We ran a mean-field microkinetic model on RPBE//rev-vdW-DF2 (worse than guessing on published processes) on two-step thermal ALD of Ir on the Ir(111) substrate (A: Ir(Me-amd)(CO)2, B: N2O) (doses: 10 Pa for 2 s then 100 Pa for 10 s, with 5 s purges, Me-amd: N,N'-dimethylacetamidinate) (remark: this model missed its lab check; the model has no sink for the precursor's carbon, so any that stays limits growth; self-limited growth; growth that counts as self-limited may still rise with the dose) and found that its net Ir growth per cycle at 400 °C is 6.1 atoms/nm².